H interstitial at the Σ5 (310)[001] symmetric tilt GB in fcc Cu, one hydrogen atom for every 0.20 nm² of grain boundary, elongated normal to it at 0 K with transverse dimensions constrained, 40-site bicrystal of least width 3.6 Å, boundaries separated by 12 Å, strain based on the clean bicrystal's length, positive values tensile by DFT (PBEsol) => tensile stress at 0% strain -1.4 GPa, tensile stress at 3% strain 4.3 GPa, tensile stress at 6% strain 8.4 GPa, tensile stress at 9% strain 12.2 GPa, tensile stress at 12% strain 15.3 GPa, tensile stress at 15% strain 17.2 GPa